gaseous Ir(O)H2⁻ (singlet, anion of: dihydridooxoiridium) was studied in ωB97M-V//ωB97X-D3(BJ), where its triplet energy relative to the singlet (without ZPE) equals 0.24 eV. A Ga atom (bonded to 4 O; 2.77 Å from the defect) at an O vacancy holding one H (charge -1; as H on metal; the missing O was bonded to 3 In and 1 Ga; nearest metals In at 1.7 Å, Ga at 2.2 Å, In at 2.2 Å, Ga at 2.5 Å and Ga at 3.5 Å) in amorphous In-Ga oxide (In:Ga = 2:1) was studied in DFT-r2SCAN (remark: such values missed their lab check; a learned potential made the glass; metals trap two of the electrons, and in HSE06 such forms are almost never as stable as charge +1; the sign means little, as η is near 1), where its ⁷¹Ga NMR quadrupolar coupling parameter C_Q equals -14.7 MHz and its EFG asymmetry parameter η equals 0.91. A defect pair of a substitutional N impurity at the C site and H in an interstitial position in 4H-silicon carbide in P6_3mc, No. 186 (4H polytype, charge +1, spin 1/2, on the quasi-cubic site of C, about Cs symmetry, nucleus: H with 3 Si at 1.92 to 2.00 Å and 3 C at 2.06 to 2.12 Å, part of the defect and with the most spin) was studied in PBEsol on HSE06 geometries (remark: this charge is never the stable one), where its ¹H isotropic hyperfine coupling constant equals 826 MHz, its ¹H anisotropic hyperfine constant b (A∥ = a + 2b) equals 2.10 MHz and its atomic spin population (Voronoi partitioning) equals 0.395 electrons. Within B2GP-PLYP-D3(BJ)//ωB97X-D3(BJ), the gas-phase dissociation LaH(NHMe)2 → La(NHMe)2 + H (remark: not checked against measurements) is found to have a BDE at 0 K of 2.79 eV. Within DFT-r2SCAN, a missing Rh atom in rhodium silicide in P2_13, No. 198 is found to have a defect relaxation volume (216-site supercell) of -3.3 Å³ and a shortest vacancy–Si distance of 2.41 Å. the MoSi2(110) surface step MoO2Cl2(a) → MoO2Cl(a) + Cl(a) (tetragonal phase, Mo/Si-terminated) was studied in harmonic transition-state theory on optB88-vdW//rev-vdW-DF2 (remark: the same calculation in rev-vdW-DF2 missed its lab check on barriers; it probably has a faster way to split), where its log10(kf/s⁻¹) at 200 °C equals 10.0, its log10(kf/s⁻¹) at 300 °C equals 10.5, its log10(kf/s⁻¹) at 400 °C equals 10.9, its log10 of the backward rate constant in site⁻¹ s⁻¹ at 300 °C and unit coverages equals 10.0 and its base-10 logarithm of the reactive sticking coefficient at 300 °C equals 0.0. gaseous SnMeBr3⁻ (doublet, anion of: tribromo(methyl)tin) was studied in ωB97X-D3(BJ), where its Sn-C internuclear distance equals 2.147 Å, its shortest central atom–ligand distance d(Sn–Br) equals 2.635 Å, its center-to-ligand d_max(Sn–Br) equals 2.653 Å, its minimum Br-Sn-Br angle equals 117 °, its largest Br–Sn–Br bond angle equals 121 ° and its smallest bromine–tin–carbon angle equals 95 °. Within ωB97M-V without VV10//ωB97X-D3(BJ), gaseous GeBr2 (name: dibromogermylene) is found to have a dipole moment μ of 2.04 D. cubic ruthenium tetroxide was studied in rev-vdW-DF2 (remark: not checked against measurements), where its ΔHf(298 K) from Ru(s) and O2(g, 1 bar), harmonic approximation equals -0.728 eV/atom. Within r2SCAN+rVV10, Si(100)-(2×1), with one H on each dimer atom, after replacing 6.8 H per nm² by F (1.18 nm² cell) is found to have a mean Bader charge before modification of surface Si bonded to 1 F of the added atoms of 0.68 e, a Q_Bader (mean, after modification) of surface Si bonded to 1 added F of 0.89 e, a dbb(Si–Si), mean over intact back bonds, before modification, surface Si bonded to 1 added F of 2.373 Å and a mean Si–Si back-bond length after modification, intact back bonds of surface Si bonded to 1 added F of 2.377 Å. SiHI2* → SiI2* + H* on Co/Si-terminated CoSi2(110) was studied in harmonic transition-state theory on rev-vdW-DF2 (remark: this method missed its lab check on barriers), where its log10(kf/s⁻¹) at 200 °C equals 10.9, its log10(kf/s⁻¹) at 300 °C equals 11.3 and its log10(kf/s⁻¹) at 400 °C equals 11.6. an added carbon atom in amorphous Ru50Ta50 (average over simulation cells) was studied in DFT-r2SCAN (remark: not checked against measurements; a learned potential made the glass), where its zero-point correction to the activation energy of diffusion equals -0.02 eV.